C14 HfFe2 in P63/mmc, (10-10) surface, 12.6 Å film by DFT-PBEsol => surface energy 2.77 J/m2